[r²SCAN+rVV10] Fm-3m TiN(100) on R-3m RbLuS2(10-14): shortest distance across = 2.42 Å, interface dipole = 0.340 eV
[r²SCAN+rVV10] Nb2B3(010) on a La2SiO5(010) substrate, fit 2: shortest distance across = 2.06 Å, interface dipole = 2.05 eV
[r²SCAN+rVV10] Ti3Al(10-10) on a MgTe(10-10) substrate: shortest distance across = 2.61 Å, interface dipole = -1.01 eV
[r²SCAN+rVV10] NiMnSb(111) on a hexagonal BN(0001) substrate: shortest distance across = 2.92 Å, interface dipole = 0.926 eV
[r²SCAN+rVV10] TmTl(110) on an In2O3(110) substrate: shortest distance across = 2.05 Å, interface dipole = -0.0257 eV
[r²SCAN+rVV10] Ag(111) on a Ba2TiO4(10-1) substrate: shortest distance across = 2.22 Å, interface dipole = 1.74 eV
[r²SCAN+rVV10] Rh2P(111) on an As2Te3(100) substrate: shortest distance across = 2.50 Å, interface dipole = 0.167 eV
[r²SCAN+rVV10] Fm-3m Ag(111) on C2/m Zn2V2O7(110): shortest distance across = 2.38 Å, interface dipole = -0.641 eV
[r²SCAN+rVV10] Pm-3m Ti3AlN(110) on R32 Ga7Te10(01-12): shortest distance across = 2.50 Å, interface dipole = -1.50 eV
[r²SCAN+rVV10] P63/mmc PtSn(10-10) on R3m InSe(0001): shortest distance across = 3.04 Å, interface dipole = 0.0912 eV
[r²SCAN+rVV10] NbIr(101) on a TiO2(100) [P4_2/mnm] substrate: shortest distance across = 1.93 Å, interface dipole = -1.33 eV
[r²SCAN+rVV10] Ag(100) on a SrF2(111) substrate, fit 2: shortest distance across = 2.52 Å, interface dipole = 0.751 eV
[r²SCAN+rVV10] PrPt2(110) on an AgAlTe2(101) substrate: shortest distance across = 2.42 Å, interface dipole = -1.52 eV
[r²SCAN+rVV10] NaLuS2(10-14) on a Cu2ZnSnS4(001) substrate: shortest distance across = 2.27 Å
[r²SCAN+rVV10] NiSb2(110) on a ZnGeAs2(110) substrate: shortest distance across = 2.37 Å, interface dipole = -0.0548 eV
[r²SCAN+rVV10] Fm-3m Rh(111) on R-3c RhF3(01-12): shortest distance across = 2.21 Å, interface dipole = -2.97 eV